{"compound": "thulium-doped ZrO2, monoclinic P21/c polymorph, 6.25% cation-site substitution, 1.56% of O sites vacant as compensation", "system": "fully relaxed, single Zr30Tm2O63 SQS", "method": "HSE06 on r2SCAN+rVV10 geometries", "remark": "not checked against measurements; 4f levels left out", "theoretical VBM–CBM gap (counting any defect levels) [eV]": 5.01}
{"compound": "clean β-Ga2O3(010) slab", "system": "C atom (bonded to 2 H, C and S) of intact adsorbed EtSH, coverage 0.73 × 10¹⁴ cm⁻²", "method": "HSE06 ΔSCF on r2SCAN+rVV10 geometries", "remark": "its lab check passed, but had no case like this; the surface is metastable, as it has a lower form; at best metastable, as a reacted form is lower", "BE(C 1s) relative to E_vac of the surface prior to adsorption (single-line experimental calibration) [eV]": 291.79}
{"compound": "reaction Mo(N(CH3)2)3(NH2)* + H* → Mo(N(CH3)2)2(NH2)* + HN(CH3)2* on Mo/N-terminated β-Mo2N(001)", "method": "harmonic transition-state theory on rev-vdW-DF2", "remark": "this method missed its lab check on barriers; the saddle is only one stage's, and another may be higher; DFT didn't follow the whole path", "log₁₀(k1/s⁻¹), forward step, per site with θ = 1 for each adsorbed reactant, T = 200 °C": -6.3, "log₁₀(k1/s⁻¹), forward step, per site with θ = 1 for each adsorbed reactant, T = 300 °C": -2.9, "log₁₀(k1/s⁻¹), forward step, per site with θ = 1 for each adsorbed reactant, T = 400 °C": -0.5, "log10(k_rev/s⁻¹) at 300 °C, per site at unit coverages": -3.3}
{"compound": "sinoite (N2OSi2)", "system": "pair made of C on the N site and C on the N site, charge -1, spin 1/2, about C1 symmetry, nucleus: Si with 1 O at 1.64 Å, 2 N at 1.74 to 1.75 Å and 1 C at 1.76 Å, 4.47 Å from the atom with the most spin", "method": "HSE06", "remark": "the isotropic part lacks core polarization", "isotropic ²⁹Si hyperfine parameter A_iso [MHz]": -17.2, "²⁹Si anisotropic HFCC A_aniso (A∥ = A_iso + 2A_aniso) [MHz]": -2.88}
{"compound": "NTi", "space_group": "Fm-3m, cubic", "system": "randomly placed S atoms on N sites, 24% of N sites, equivalent to 12.0 per 100 total lattice sites", "method": "PBEsol", "mass density [g/cm3]": 5.15, "(V − V_perfect)/V_perfect at equal number of lattice sites (uncertainty ≥ 0.5 pp) [%]": 14.4}
{"compound": "GB diffusion of Sn in the Σ5 (210)[001] symmetric tilt GB of fcc Ir", "method": "RPBE", "remark": "the same calculation in r2SCAN missed its lab check", "solute segregation energy from the preferred site in bulk iridium (negative for binding) [eV]": -1.03}
{"compound": "RuTi", "space_group": "Pm-3m", "system": "Na migration by the vacancy mechanism, on Ru's site, paired with a vacancy of Ru, rich limits set by the pure elements or spontaneous vacancies, ignoring other compounds", "method": "PBEsol on r2SCAN geometries", "remark": "the same calculation in r2SCAN missed its lab check; an upper bound; diffusion in real samples may be far faster", "Ru-rich activation energy for diffusion via equilibrium vacancies [eV]": 6.64, "Ti-rich activation energy for diffusion via equilibrium vacancies [eV]": 5.13}
{"compound": "NH2/H-terminated AlN(10-10) (one NH2 on each surface Al, one H on each surface N)", "system": "band of the Al-N stretch of NH2 bonded to Al (one mode per cell) at the reacting site after the step N-H* + Hf(NEtMe)4 → N-Hf(NEtMe)3* + HNEtMe, simulation cell of 0.9 nm²", "method": "rev-vdW-DF2", "remark": "the product may have lower forms", "harmonic wavenumber [cm-1]": 702}
{"compound": "uncoated wurtzite-phase ZnO (10-10)", "system": "ordered monolayer of the amine C4H11N (R-NH2 → RNH2*, R = butyl), packing density 4.47 molecules/nm², 3 per supercell", "method": "BEEF-vdW on rev-vdW-DF2 geometries", "remark": "this kind of calculation missed its lab check; such changes were mostly too negative", "ΔWF upon coating (vacuum-level offset, band bending not included) [eV]": -2.57}
{"compound": "hydroxylated (-111) surface of monoclinic HfO2 with 2.3 terminal and 2.3 bridging OH groups per nm²", "system": "C atom (in C4H10Ga; bonded to 3 H and C; 1.4 Å above the adsorbate-free surface's top heavy atom) of the adsorbed product of the step O-H* + GaEt3 → O-GaEt2* + C2H6, coverage 0.76 × 10¹⁴ cm⁻²", "method": "PBEsol ΔSCF on r2SCAN+rVV10 geometries", "remark": "not checked against measurements; the product may have lower forms", "shift in carbon 1s binding energy from that of carbon bonded to 3 H and one C in gaseous triethylgallium (TEG) [eV]": -0.62}
{"compound": "wurtzite AlN with Mg on 8.33% of the cation sites and Ti on 8.33% of the cation sites", "system": "(0001) film at +1% biaxial strain, one quasi-random Al40Mg4Ti4N48 cell, uniform polarization reversal through the layered hexagonal structure", "method": "r2SCAN", "remark": "the same calculation in r2SCAN+rVV10 missed its lab check; real films switch at far lower fields", "Ec,int from the path's maximum slope, forward direction [MV/cm]": 26.2, "intrinsic coercive field from max. dE/dP along the path, backward switching [MV/cm]": 25.0}
{"compound": "Ca-Zr co-doped h-BN-like AlN (16.7% Ca, 16.7% Zr of cation sites), constrained to be planar", "system": "film constrained in plane to the (0001) net of the wurtzite phase, equibiaxial strain +2%, alloy modeled by one Al32Ca8Zr8N48 SQS", "method": "PBEsol", "remark": "not checked against measurements", "a-axis lattice parameter [angstrom]": 3.376, "c-axis length [angstrom]": 4.538}
{"compound": "H/Si(100)-(2×1) (1 ML, one H per dimer atom)", "system": "O atom (in C2HCoO2; bonded to C; one of 2 alike) of the adsorbed product of the step Si-H* + CoCp(CO)2 → Si-Co(CO)2* + CpH, coverage 0.85 × 10¹⁴ cm⁻²", "method": "r2SCAN ΔSCF on r2SCAN+rVV10 geometries", "remark": "its lab check passed, but had no case like this; the product may have lower forms", "BE(O 1s) relative to E_vac of the surface prior to adsorption (single-line experimental calibration) [eV]": 537.24}
{"compound": "BH3(ads) → BH2(ads) + H(ads) on Rh(111) at a F precoverage of 11.9 nm⁻²", "system": "A = 1.01 nm²", "method": "rev-vdW-DF2", "remark": "this method missed its lab check on clean surfaces' barriers", "activation energy from the adsorbed reactant [eV]": 0.36, "activation barrier for the back reaction starting from separately adsorbed products [eV]": 0.17, "ΔETS relative to the clean surface (gas-phase reference for both) [eV]": 1.85}
{"compound": "third transition state in the aqueous cleavage of the Ge-Ge bond of Ge(GeH3)(OH)2-GeH3 (a cluster model of germanium) by F⁻", "system": "6 further explicit waters, etchant at 1 mol/L, associative path; at this point: H transfer", "method": "B3LYP-D4/C-PCM", "Ge–Ge distance to the leaving group [angstrom]": 4.092, "imaginary-mode frequency νi (magnitude) [cm-1]": 1417}
{"compound": "low-cristobalite SiO2(101) (single-silanol coverage: 4.9 nm⁻²)", "system": "band of the torsion of OH bonded to Si (one mode per cell) at the reacting site after the step Zn-O-H* + Hf(NMe2)4 → Zn-O-Hf(NMe2)3* + HNMe2 (earlier: ZnMe2 binds at O-H and loses Me as CH4, then H2O replaces the grafted group's Me with OH, releasing CH4), simulation cell of 1.6 nm²", "method": "PBEsol", "remark": "such values missed their lab check in r2SCAN+rVV10; the product may have lower forms", "harmonic wavenumber [cm-1]": 975}
{"compound": "2H-MoS2 (P63/mmc) with Br on 2.08% of the S sites (7.7×10²⁰ cm⁻³)", "system": "bulk layered crystal, periodic array of neutral dopants, at the undoped r2SCAN+rVV10 lattice, site symmetry 3m, no spin-orbit coupling", "method": "HSE06 on r2SCAN+rVV10 geometries", "remark": "not checked against measurements; another form is close in energy, and other methods may prefer it; unreliable, as the coarse k-mesh may polarize the carriers falsely; its carriers are neither clearly free nor bound", "VBM spin splitting (minority − majority) [eV]": 0.047, "exchange splitting of the conduction band minimum (minority minus majority spin) [eV]": -0.011}
{"compound": "freestanding Hf0.5Zr0.5O2 membrane with (101) faces and 8 cation layers, derived from the polar oIII polymorph (Pca2_1)", "system": "polar axis along [001], Hf and Zr ordered in alternate layers, 1×2 supercell, F⁻ adsorbates (positive face) paired with substitutional F_O (negative face), 3 of each per 74 Å²", "method": "r2SCAN+rVV10", "remark": "not checked against measurements; includes the effect of the field from its faces' net charge; the bare film is only metastable", "energy change ΔE on adding charges to the faces of the bare film by uptake of HF and loss of H2O (per pair, negative when favoured) [eV]": -3.531}
{"compound": "atomic F adsorbed on Si-terminated NbSi2(10-12) precovered with 16.3 F per nm²", "system": "1.53 nm² cell", "method": "rev-vdW-DF2", "remark": "this method missed its lab check on clean surfaces; the surface itself rearranges; the layer rearranges into a higher form than its reference, and a lower one may exist; the layer has a lower arrangement that the search missed; may include a further rebuilding of the surface", "chemisorption or physisorption energy (negative if bound) [eV]": -4.84, "change in adsorption energy relative to the clean surface (positive = weaker binding) [eV]": 0.31}
{"compound": "AlRh", "space_group": "Pm-3m, cubic", "system": "vacancy-mediated Ta diffusion, on the Rh sublattice, in a pair with one Rh vacancy", "method": "optB86b-vdW on r2SCAN geometries", "remark": "not checked against measurements; an upper bound; activation energies built on it missed their lab check", "migration barrier in all three dimensions [eV]": 3.40, "highest saddle-point energy for solute jumps, relative to the most stable solute–vacancy pair [eV]": 2.88}
{"compound": "monoclinic O2Zr", "system": "pair made of Mg on the Zr site and F on the O site, net charge -1, at the O lattice position having 3 Zr atoms 2.05 to 2.16 Å away", "method": "r2SCAN", "q_Bader(O) for one atom 3.2 Å from the defect center (lower of 2 distinct values at this distance) [e]": -1.37, "Bader charge of one O atom 3.2 Å from the defect center (higher value of the 2 types at that distance) [e]": -1.30, "Bader charge of one O atom 3.3 Å from the defect center [e]": -1.36, "Bader charge of one Zr atom 3.4 Å from the defect center [e]": 2.64, "Bader charge of one O atom 3.5 Å from the defect center [e]": -1.36, "q_Bader(O) averaged over 2 atoms 3.6 Å from the defect center [e]": -1.31}
{"compound": "isolated slab with 6 metal-atom layers built from bulk P21/c Hf0.5Zr0.5O2 in the (111) orientation", "system": "Hf and Zr in alternate planes, bare, doped with 1 Si for Hf per 49 Å² cell, dopants in the second cation layer", "method": "r2SCAN+rVV10", "remark": "not checked against measurements", "layer-resolved mean bond-vector change on doping, cation layer 1 from the dopant side [angstrom]": 0.30, "layer-resolved mean bond-vector change on doping, cation layer 2 from the dopant side [angstrom]": 0.35, "layer-resolved mean bond-vector change on doping, cation layer 3 from the dopant side [angstrom]": 0.13, "layer-resolved mean bond-vector change on doping, cation layer 4 from the dopant side [angstrom]": 0.05, "layer-resolved mean bond-vector change on doping, cation layer 5 from the dopant side [angstrom]": 0.03, "layer-resolved mean bond-vector change on doping, cation layer 6 from the dopant side [angstrom]": 0.01}
{"compound": "oxidative addition Pt(CH3)2(g) + HBr(g) → PtH(CH3)2Br(g)", "method": "ωB97X-D3(BJ)", "remark": "the path may end in a higher isomer of the product", "bromine–hydrogen distance across the broken bond in the product [angstrom]": 3.75, "Mayer bond order (MBO) of the cleaved Br–H bond in the product": 0.06, "length of the newly formed Pt–Br bond in the product [angstrom]": 2.43, "Mayer bond order of the product's new platinum–bromine bond": 0.79, "length of the newly formed Pt–H bond in the product [angstrom]": 1.52, "Mayer bond order of the product's new platinum–hydrogen bond": 0.83}
{"compound": "aqueous [Y(C6H6O7)(H2O)5]⁺", "system": "square antiprismatic, singlet, ligand bound by 1 alcohol OH and 2 carboxyl O, protonated at carboxyl O and coordinated alcohol O; ligand, in any protonation state: citrate", "method": "ωB97M-V/SMD//B3LYP-D4 with no outer waters", "IAO charge on Y [e]": 1.43, "IAO charge on the citrate ligand [e]": -1.26, "mean net charge per inner-sphere water molecule in the intrinsic atomic orbital basis [e]": 0.17, "IAO charge on the most positive H [e]": 0.435}
{"compound": "SiC", "space_group": "F-43m", "system": "In on Si's site at the Si core of the 90° Shockley partial, Burgers vector 1/6⟨112⟩, line along ⟨110⟩, glide plane (111), core structure: glide set, with the double-period reconstruction, one defect per 12.3 Å of line", "method": "r2SCAN", "remark": "not checked against measurements", "charge transition level ε(+1/-1) at the dislocation core, relative to the bulk VBM [eV]": 0.80, "bulk defect level (0/-1) above Ev [eV]": 0.29}
{"compound": "bare (0001)-oriented ruthenium surface", "system": "Cl atom (bonded to Si) of intact adsorbed SiMeCl3, coverage 0.99 × 10¹⁴ cm⁻²", "method": "r2SCAN+rVV10", "remark": "at best metastable, as a reacted form is lower", "d_Cl-Si [angstrom]": 2.03, "vertical distance above the highest heavy atom of the adsorbate-free surface [angstrom]": 5.5}
{"compound": "the aqueous cleavage of the Ti-N bond of Ti(OH)3-NH2 (a cluster model of the oxidised surface of a nitride of Ti) by HO2⁻ (keeping its O-O bond)", "system": "3 further explicit waters, etchant at 1 mol/L, a path on which the metal first binds the new group", "method": "ωB97M-V/SMD//B3LYP-D4", "remark": "this method missed its lab check; includes the metal's uptake of water; the metal may hold too few waters", "G_rel of the 1st TS (Ti–O formation with 2-fold H transfer, 25 °C, separated reactants as reference) [kJ mol⁻¹]": -19.2, "ΔG_TS2 relative to the free reactants (Ti-N breaking, T = 25 °C) [kJ mol⁻¹]": -34.6, "G(product complex) − G(separated reactants) at 25 °C [kJ mol⁻¹]": -74.0}
{"compound": "Cu diffusion along the Σ13 (510)[001] symmetric tilt grain boundary in fcc Al", "method": "r2SCAN", "remark": "this method missed its lab check", "[001] diffusion activation energy, migration plus any defect formation [eV]": 0.49}
{"compound": "wurtzite GaN", "system": "pair made of Sn on the Ga site and Cd on the Ga site, charge +1, spin 1/2, about Cs symmetry, nucleus: N with 3 Ga at 1.90 to 1.92 Å and 1 Cd at 2.13 Å, 3.57 Å from the atom with the most spin, mean of 2 alike", "method": "HSE06", "p-orbital spin population in the atom's PAW sphere [electrons]": 0.041}
{"compound": "unsaturated bond on three-coordinate Si (nearest neighbors Ge, O and Si) near the boundary between SiO2 and the (001) face of Si0.5Ge0.5 strained to the lattice parameter of Si", "system": "0.7 Å into the Si0.5Ge0.5 from interface 2, total charge 0, reaction: Si• + HF → Si-F + H", "method": "HISS", "remark": "one path at one site in one model; the released atom ends up bonded, not free; an end point may not be fully relaxed; more than one step, with one saddle converged; not checked against measurements", "apparent reaction barrier measured from the isolated neutral dangling bond and gaseous HF [eV]": 0.79}
{"compound": "tetragonal BaTiO3(001) thin film (space group P4mm) with chromium (001) top and bottom electrodes shorted together", "system": "16 cation planes thick, ending in TiO2 below and BaO above, bcc Cr strained to fit the film, abrupt single-domain model, polarized away from the top interface, reached by spontaneous reversal from the opposite polarity", "method": "LDA on r2SCAN+rVV10 geometries", "remark": "not checked against measurements; carriers spilled into the film in r2SCAN+rVV10, so barriers and fields reflect a pinned band edge, not the interface", "internal electric field along the film normal (positive along the polarization) [MV/cm]": 1.7}
{"compound": "the reaction SiBr2I2* → SiBr2I* + I* on Si/Ti-terminated C54-TiSi2(131) (axes a < b < c)", "method": "harmonic transition-state theory on RPBE//rev-vdW-DF2", "remark": "it probably has a faster way to split; a reactant or product has no intact minimum; further bonds break past the saddle", "log10(k_rev/s⁻¹) at 300 °C, per site at unit coverages": -1.3}